Formula; Case; Method; Remark; Result
CH3N surface species on a Mo3Si(110) slab with silicon termination; -; r2SCAN+rVV10//rev-vdW-DF2; the same calculation in rev-vdW-DF2 missed its lab check; reaction energy to form it from the gases CH4, NH3 and H2 0.59 eV
Ru(CH3)F4 surface species on a RuAl(100) slab with aluminum termination; -; rev-vdW-DF2; this method missed its lab check; formation energy referenced to solid Ru and gas-phase CH4, HF and H2 -3.92 eV
an interstitial O2 molecule in amorphous In-Zn oxide (In:Zn = 1:1); at a site beside a void where it rests at charge -1 as a superoxide ion, with O bonded to Zn at 1.99 Å, Zn at 2.09 Å, and O bonded to Zn at 2.32 Å, In at 2.41 Å, Fermi level at the conduction band minimum, against O2 gas; HSE06 (relaxed in HSE06); "a learned potential made the glass; not checked against measurements, and a related check on crystals missed; without dispersion; one site in one model; includes a lasting rearrangement of the glass"; E^f (q = -2) 0.45 eV
CH adsorbed on Ni-terminated δ-Ni2Si(100) (axes b < a < c); -; r2SCAN+rVV10//rev-vdW-DF2; the same calculation in rev-vdW-DF2 missed its lab check; energy of formation from CH4(g) and H2(g) 1.61 eV